Calculated properties

hydrogen-free diamond(100) (2×1) symmetric-dimer surface, C atom (in C5H7O2; bonded to H and 2 C, and to C of the surface) of reacted acetylacetone (enol) (split into C5H7O2 (on C) and H (on C)), surface coverage 0.99 nm⁻² by r2SCAN+rVV10 (remark: other products may be lower) => internuclear distance of the carbon-hydrogen bond 1.09 Å, C-C bond length (min) 1.54 Å, max. C-C bond distance 1.57 Å, C–C(surface) bond distance 1.51 Å, vertical offset Δz from the highest non-H atom of the pre-adsorption surface 1.5 Å
hydroxylated (010) surface of β-Ga2O3 with OH densities of 5.8 nm⁻² (terminal) and 5.8 nm⁻² (bridging), C atom (in C2H6GaO; bonded to 3 H and C) of the adsorbed product of the step O-GaEt2* + H2O → O-GaEt(OH)* + C2H6 (earlier: GaEt3 binds at O-H and loses Et as C2H6), surface coverage 0.73 nm⁻² by r2SCAN+rVV10 (remark: the product may have lower forms) => internuclear distance of the carbon-hydrogen bond 1.09 Å, bond distance R(C–C) 1.53 Å, vertical offset Δz from the highest non-H atom of the pre-adsorption surface 1.6 Å